At the r2SCAN meta-GGA level, cubic Hf4CN3 [Pm-3m] shows an averaged Hf self-IFC of 239 N/m, an averaged C self-IFC of 245 N/m and an averaged N self-IFC of 203 N/m.